DFT results

Compound; Space group; Case; Functional; Remark; Static permittivity
Ba1 Hf1 K2 S1 Se3; P1; -; DFT (PBEsol); -; 11.1
Cd1 Mg2 O8 Pt2 Zn1; Imm2; -0.5% uniaxial strain along [010]; DFT (r2SCAN); -; 9.7
ordered GaTe0.5S2.5; P1; -; DFT (r2SCAN); -; 13.0
Cd1 Mg2 O4 Zn1; R-3m; -; N12; -; 16.7
C4 Hf1 Si3; P-4m2; on the lattice of TiSi3C4; DFT (PBEsol); doubtful; 13.8
Bi1 Cs1 S2; R3m; -; DFT (PBEsol); -; 36.5
ordered Sr0.25Ca0.75S; P4/mmm; -1.5% uniaxial strain along [110]; DFT (PBEsol); -; 12.1
K2SiP2; Ibam; -; DFT (PBEsol); -; 10.1